Simulation summary

When orthorhombic selenium(VI) oxide (SeO3) (Ama2) is calculated with diffusion Monte Carlo on cohesion (with LDA's fixed nodes, against r2SCAN+rVV10), the DMC correction to the cohesive energy is -0.21 eV per atom.
We ran diffusion Monte Carlo on cohesion (with LDA's fixed nodes, against r2SCAN) on orthorhombic AlO6Y3 (Cmc21) and found that its DMC correction to the cohesive energy is 0.14 eV per atom.
When trigonal As2CaMg2 (P-3m1) is calculated with diffusion Monte Carlo on cohesion (with LDA's fixed nodes, against r2SCAN), the DMC correction to the cohesive energy is -0.15 eV per atom.
When calcio-olivine (calcium orthosilicate) is calculated with diffusion Monte Carlo on cohesion (with LDA's fixed nodes, against r2SCAN), the DMC correction to the cohesive energy is -0.05 eV per atom.
When monoclinic Ba5O6Sr (C2/m) is calculated with diffusion Monte Carlo on cohesion (with LDA's fixed nodes, against r2SCAN), the DMC correction to the cohesive energy is -0.08 eV per atom.
When Na5SiP3 (P21/c) is calculated with diffusion Monte Carlo on cohesion (with LDA's fixed nodes, against r2SCAN), the DMC correction to the cohesive energy is -0.02 eV per atom.
When orthorhombic AlScSe3 (Ama2) is calculated with diffusion Monte Carlo on cohesion (with LDA's fixed nodes, against r2SCAN+rVV10), the DMC correction to the cohesive energy is -0.19 eV per atom.
We ran diffusion Monte Carlo on cohesion (with LDA's fixed nodes, against r2SCAN) on Sr3CaSi4O12 (C2) and found that its DMC correction to the cohesive energy is 0.03 eV per atom.